Calculated properties

rhombohedral AlCu in R-3m, no. 166, under biaxial strain of +1% in the (10-10) plane, other dimensions fixed by EAM (force field) → ΔE vs. the undeformed cell 3.127 meV per atom, mean in-plane normal stress in the tension-positive convention 3.656 GPa
tetragonal Co₂Fe₂NiPt in P4mm, no. 99, under biaxial strain of +3.6% in the (001) plane, other dimensions fixed by SevenNet-0 (machine-learned potential) → ΔE vs. the undeformed cell 35.95 meV per atom, mean in-plane normal stress in the tension-positive convention 12.94 GPa
hexagonal BiLi₃ in P6₃/mmc, no. 194, ε_[11-20] = +1.6%, uniaxial by PET-OMat-S (machine-learned potential) → ΔE vs. the undeformed cell 0.984 meV per atom, longitudinal stress in uniaxial tension (+) or compression (−) 0.923 GPa
rhombohedral Cd₂SSe in R3m, no. 160, applied [11-20]–[0001] shear of +3.6% by vdW-DF2 → ΔE vs. the undeformed cell 1.288 meV per atom, shear component of the stress tensor 0.387 GPa
tetragonal C₃Si in P-4m2, no. 115, biaxial ε∥ = -1%, (001) plane by RPBE → ΔE vs. the undeformed cell 3.110 meV per atom, mean in-plane normal stress in the tension-positive convention -6.027 GPa
orthorhombic As₃In₄Sb in Amm2, no. 38, biaxial ε∥ = -4.5%, (001) plane by PET-OMat-S (machine-learned potential) → ΔE vs. the undeformed cell 26.26 meV per atom, mean in-plane normal stress in the tension-positive convention -3.090 GPa
Au2PbP2 in Cmcm, -0.75% biaxial strain in the (010) plane by PET-OMat-S (machine-learned potential) → ΔE vs. the undeformed cell 1.169 meV per atom, mean in-plane normal stress in the tension-positive convention -1.144 GPa
tetragonal BaO₆SrTi₂ in I4mm, no. 107, biaxial ε∥ = +1.2%, (001) plane by MACE-MPA-0 (machine-learned potential) → ΔE vs. the undeformed cell 3.139 meV per atom, mean in-plane normal stress in the tension-positive convention 3.265 GPa
Bi4PO4Cl in C2/m, -2% biaxial strain in the (001) plane by PBE → ΔE vs. the undeformed cell 6.651 meV per atom, mean in-plane normal stress in the tension-positive convention -2.622 GPa
CaO₄Sn₃, 2D sheet, strained +2% along both in-plane axes by PBEsol+D3(BJ) → ΔE vs. the undeformed cell 5.417 meV per atom, mean normal membrane stress (tension positive) 1.079 N/m
orthorhombic F₄MnNi in Cmmm, no. 65, biaxial ε∥ = +2%, (001) plane by PET-OMat-S (machine-learned potential) → ΔE vs. the undeformed cell 4.352 meV per atom, mean in-plane normal stress in the tension-positive convention 2.696 GPa
monoclinic GeN₈PbSi₃Sn in Pm, no. 6, biaxial ε∥ = -1%, (001) plane by PBE → ΔE vs. the undeformed cell 1.970 meV per atom, mean in-plane normal stress in the tension-positive convention -2.339 GPa
FeNiP2Br2 in Pm, -3.6% biaxial strain in the (001) plane, other dimensions held by PET-OMat-S (machine-learned potential) → ΔE vs. the undeformed cell 20.92 meV per atom, mean in-plane normal stress in the tension-positive convention -5.535 GPa
kesterite Cu₂Se₄SnZn, biaxial ε∥ = +2%, (001) plane by PBE → ΔE vs. the undeformed cell 3.761 meV per atom, mean in-plane normal stress in the tension-positive convention 1.264 GPa
hexagonal MoS₄W in P-6m2, no. 187, biaxial ε∥ = -0.5%, (0001) plane by PET-OMat-S+D3(BJ) (machine-learned potential) → ΔE vs. the undeformed cell 0.806 meV per atom, mean in-plane normal stress in the tension-positive convention -1.433 GPa
hexagonal MoS₂Te₂W in P-6m2, no. 187, biaxial ε∥ = +1.6%, (0001) plane by rVV10 → ΔE vs. the undeformed cell 6.004 meV per atom, mean in-plane normal stress in the tension-positive convention 2.766 GPa
trigonal Se₃TeW₂ in P3m1, no. 156, biaxial ε∥ = +1%, (0001) plane by PET-OMat-S+D3(BJ) (machine-learned potential) → ΔE vs. the undeformed cell 2.667 meV per atom, mean in-plane normal stress in the tension-positive convention 1.986 GPa
SnWO5 in Cc, -3% uniaxial strain along [010], other dimensions held by PBEsol → ΔE vs. the undeformed cell 6.412 meV per atom, longitudinal stress in uniaxial tension (+) or compression (−) -5.536 GPa
CrSi2-type Ge₂Ta, ε_[0001] = -1.5%, uniaxial by PET-OMat-S (machine-learned potential) → ΔE vs. the undeformed cell 3.399 meV per atom, longitudinal stress in uniaxial tension (+) or compression (−) -4.377 GPa
tetragonal AsIn₂Sb in P-4m2, no. 115, biaxial ε∥ = +2%, (001) plane by PBEsol (remark: doubtful) → ΔE vs. the undeformed cell 4.386 meV per atom
orthorhombic O₃RuSr in Imma, no. 74, applied [010]–[100] shear of +1.5% by PET-OMat-S (machine-learned potential) → ΔE vs. the undeformed cell 0.104 meV per atom, shear component of the stress tensor 0.196 GPa
cubic Ni₆Si₂Y₃ in Im-3m, no. 229, ε_[111] = +1.2%, uniaxial by PBE → ΔE vs. the undeformed cell 1.199 meV per atom
monoclinic GeRu₂Si in P2₁, no. 4, biaxial ε∥ = +0.5%, (001) plane by PBEsol → ΔE vs. the undeformed cell 0.573 meV per atom, mean in-plane normal stress in the tension-positive convention 1.353 GPa
trigonal As₃Ga₂In in P3m1, no. 156, biaxial ε∥ = +0.8%, (10-10) plane by PET-MAD-S 1.6+D3(BJ) (machine-learned potential) → ΔE vs. the undeformed cell 1.260 meV per atom, mean in-plane normal stress in the tension-positive convention 0.999 GPa
monoclinic GeO₆Si₂ in C2, no. 5, ε_[100] = +2.4%, uniaxial by rigid-ion Morse (force field) → ΔE vs. the undeformed cell 1.444 meV per atom, longitudinal stress in uniaxial tension (+) or compression (−) 1.434 GPa
cubic Na₃PS₄, ε_[111] = +1.5%, uniaxial by PBEsol → ΔE vs. the undeformed cell 0.019 meV per atom, longitudinal stress in uniaxial tension (+) or compression (−) 0.087 GPa
rhombohedral Al₂AsP in R3m, no. 160, biaxial ε∥ = -1.5%, (0001) plane by PBEsol → ΔE vs. the undeformed cell 5.449 meV per atom, mean in-plane normal stress in the tension-positive convention -2.691 GPa
trigonal Cu₂Ru₄Ta₃Ti₃ in P-3m1, no. 164, biaxial ε∥ = +2.4%, (0001) plane by PBE → ΔE vs. the undeformed cell 17.19 meV per atom, mean in-plane normal stress in the tension-positive convention 7.343 GPa
GeSiO4 in Cmmm, +2% uniaxial strain along [100] by revPBE+D3(BJ) → ΔE vs. the undeformed cell 4.988 meV per atom, longitudinal stress in uniaxial tension (+) or compression (−) 8.942 GPa
trigonal Ge₃Si in P3m1, no. 156, ε_[0001] = -1%, uniaxial by GFN1-xTB (tight binding) → ΔE vs. the undeformed cell 0.926 meV per atom, longitudinal stress in uniaxial tension (+) or compression (−) -1.243 GPa
trigonal CdO₂Zn in P3m1, no. 156, biaxial ε∥ = -1%, (0001) plane by PBEsol → ΔE vs. the undeformed cell 1.377 meV per atom, mean in-plane normal stress in the tension-positive convention -1.443 GPa
rhombohedral I₂KNa in R-3m, no. 166, under biaxial strain of +3% in the (0001) plane, other dimensions fixed by PBEsol → ΔE vs. the undeformed cell 5.492 meV per atom, mean in-plane normal stress in the tension-positive convention 0.826 GPa